tetragonal BaCa4Co2N4 in P4/ncc, No. 130 by DFT-r2SCAN -> hole mass (in the ab plane) 22 m_e
tetragonal Ba4PbO5 in I4, No. 79 by DFT-r2SCAN -> hole mass (in the ab plane) 17 m_e, hole mass (along c) 0.75 m_e
rhombohedral CsK2VCl6 in R3, No. 146 by r2SCAN+U+rVV10 -> hole mass (in the ab plane) 23 m_e, hole mass (along c) 35 m_e
triclinic V6O11F in P1, No. 1 by r2SCAN+U -> hole mass (at 20° from [1−10]) 1.9 m_e, hole mass (at 9° from [110]) 2.6 m_e